DFT results

Task: estimate the DFT-PBE result for MgPb₂S₂Se (Immm).
Answer: K_0 54 GPa

Q: What does DFT (LDA) give for ordered Hf₀.₂₅Zr₀.₇₅O₂ (R-3m)?
A: The directionally averaged hole effective mass (harmonic mean) is 0.714 m_0.